Simulation summary

Ni17MgY [R3m]
functional: DFT-r2SCAN
N(EF): 0.98 per eV per atom

In4Ni2Lu5 [Pbam]
functional: DFT-r2SCAN
N(EF): 0.51 per eV per atom

Au2Sr3 [R-3]
functional: DFT-r2SCAN
N(EF): 0.54 per eV per atom

Ir2RhNi2 [P-3m1]
functional: DFT-r2SCAN
N(EF): 1.09 per eV per atom

AgMg3Li [Cmcm]
functional: DFT-r2SCAN
N(EF): 0.30 per eV per atom

GaNi2LaAs [P4/nmm]
functional: DFT-r2SCAN
N(EF): 0.56 per eV per atom

GaNbTaC [P6_3mc]
functional: DFT-r2SCAN
N(EF): 0.40 per eV per atom

Ba2Pd4AuGa3 [P-4m2]
functional: DFT-r2SCAN
N(EF): 0.45 per eV per atom

Au4Zr3Ge4 [Pm]
functional: DFT-r2SCAN
N(EF): 0.18 per eV per atom

Nb2Mo3 [P4/mmm]
functional: DFT-r2SCAN
N(EF): 0.58 per eV per atom

FeCoNiPt [Pmmm]
functional: DFT-r2SCAN
N(EF): 0.50 per eV per atom

Nb5Rh6Ga [Immm]
functional: DFT-r2SCAN
N(EF): 0.48 per eV per atom

Pd3Hf [Pm-3m]
functional: DFT-r2SCAN
N(EF): 0.13 per eV per atom

Pt4VNb [Pmmm]
functional: DFT-r2SCAN
N(EF): 0.49 per eV per atom

RuMo4Nb5 [P4/mmm]
functional: DFT-r2SCAN
N(EF): 0.48 per eV per atom

NbCoRu2 [P4/mmm]
functional: DFT-r2SCAN
N(EF): 0.90 per eV per atom

AlIn2La [P4/mmm]
functional: DFT-r2SCAN
N(EF): 0.54 per eV per atom

AlRuMnMo [F-43m]
functional: DFT-r2SCAN
N(EF): 0.56 per eV per atom

Mg3Ag12Al [P4/mmm]
functional: DFT-r2SCAN
N(EF): 0.27 per eV per atom

Pt3In8Ga [Pm-3m]
functional: DFT-r2SCAN
N(EF): 0.34 per eV per atom

Ga3MgSr2Ge4 [P-4m2]
functional: DFT-r2SCAN
N(EF): 0.26 per eV per atom

Sc2SiC [C2/c]
functional: DFT-r2SCAN
N(EF): 0.11 per eV per atom

AlMgCa2 [P4/mmm]
functional: DFT-r2SCAN
N(EF): 0.58 per eV per atom

YNb2Co2 [I4/mmm]
functional: DFT-r2SCAN
N(EF): 0.66 per eV per atom